Calculated properties

Crystal	Space group	Functional	Result
orthorhombic Fe2MnSi3	Cmmm, orthorhombic	hybrid DFT (HSE06)	net spin moment 1.13 μ_B/atom
orthorhombic PbTlI3	Cmcm, orthorhombic	DFT (r2SCAN)	ΔE_f -0.91 eV atom⁻¹